Simulation summary

monoclinic BaO6BrCl (Cc) by PBEsol -> formation enthalpy -0.9 eV/atom